Calculated properties

With r2SCAN+rVV10, we obtain for initially bare α-Al2O3(0001), after adsorbing 2.9 HBr per nm² (1.37 nm² cell) a shift of the vacuum level from the unmodified surface (against the potential deep in the slab) of 1.98 eV.

Calculations on initially bare rutile SnO2(110), after adsorbing 2.3 HCl per nm² (1.29 nm² cell) with r2SCAN+rVV10 (remark: sensitive to the slab's thickness) yield a shift of the vacuum level from the unmodified surface (against the potential deep in the slab) of 0.02 eV.

With RPBE//r2SCAN+rVV10, we obtain for rearranged F-containing amorphous SiO2 after adsorption of 4.1 HF/nm² (surface unit cell of 1.45 nm²) (remark: a rebuilt layer, which a real surface needn't reach; one patch of a glass that a learned potential made) a shift of the vacuum level from the unmodified surface (against the potential deep in the slab) of -0.34 eV.

With rev-vdW-DF2//r2SCAN+rVV10, we obtain for a hydroxylated β-Ga2O3(010) slab with initial terminal and bridging OH densities of 5.8 and 5.8 nm⁻², respectively, and F in place of 8.7 OH per nm² (surface unit cell of 1.37 nm²) (remark: a rebuilt layer, which a real surface needn't reach) a shift of the vacuum level from the unmodified surface (against the potential deep in the slab) of 1.66 eV.

Calculations on m-HfO2(-111) with 2.3 terminal and 2.3 bridging OH nm⁻², after Cl substitution of 4.6 OH nm⁻² (surface unit cell of 1.31 nm²) with r2SCAN+rVV10 yield a shift of the vacuum level from the unmodified surface (against the potential deep in the slab) of 1.06 eV.

With r2SCAN+rVV10, we obtain for HCl-covered Si(100), 0.8 molecules/nm² adsorbed on the clean p(2×2) buckled-dimer reconstruction (surface unit cell of 1.18 nm²) (remark: this method missed its lab check on level shifts) a shift of the vacuum level from the unmodified surface (against the potential deep in the slab) of 0.07 eV.

With rev-vdW-DF2//r2SCAN+rVV10, we obtain for Si0.5Ge0.5(100)-2×1 with one H per dimer atom, post-replacement of 4.9 H/nm² with Cl (surface unit cell of 1.23 nm²) (remark: one random arrangement of the alloy; r2SCAN+rVV10 missed its lab check on level shifts) a shift of the vacuum level from the unmodified surface (against the potential deep in the slab) of 0.98 eV.

Calculations on initially bare InP(110), after adsorbing 4.1 Cl per nm² (1.47 nm² cell) with rev-vdW-DF2//r2SCAN+rVV10 (remark: a rebuilt layer, which a real surface needn't reach; r2SCAN+rVV10 missed its lab check on level shifts) yield a shift of the vacuum level from the unmodified surface (against the potential deep in the slab) of 1.27 eV.

With HSE06//r2SCAN+rVV10, we obtain for initially clean rutile TiO2(110) with 2.6 adsorbed HF molecules per nm² (surface unit cell of 1.15 nm²) (remark: a rebuilt layer, which a real surface needn't reach; sensitive to the slab's thickness) a shift of the vacuum level from the unmodified surface (against the potential deep in the slab) of 0.10 eV.

Calculations on the HF/wz-ZnO(10-10) adsorption system (4.5 molecules nm⁻², initially bare surface) (surface unit cell of 1.34 nm²) with r2SCAN+rVV10 (remark: a rebuilt layer, which a real surface needn't reach) yield a shift of the vacuum level from the unmodified surface (against the potential deep in the slab) of 0.81 eV.

With RPBE//r2SCAN+rVV10, we obtain for a rearranged form of amorphous Si3N4 with NH2 and NH, after replacing 0.9 NH2 per nm² by Cl (1.16 nm² cell) (remark: one patch of a glass that a learned potential made) a shift of the vacuum level from the unmodified surface (against the potential deep in the slab) of 0.17 eV.

With rev-vdW-DF2//r2SCAN+rVV10, we obtain for initially bare AlN(10-10) with 2.2 N per nm² removed and 3 F put in place of each (surface unit cell of 0.93 nm²) a shift of the vacuum level from the unmodified surface (against the potential deep in the slab) of 2.31 eV.